Calculated properties

formula  symmetry  functional  plasma frequency [eV]  rms Fermi velocity [×10⁵ m/s]  resistivity times mean free path [×10⁻¹⁶ Ω m²]  lowest plasma frequency [eV]  highest plasma frequency [eV]  resistivity times mean free path along best axis [×10⁻¹⁶ Ω m²]
AuY2C  P6_3/mmc, no. 194  r²SCAN  2.67  2.95  22.6  2.05  2.92  19.6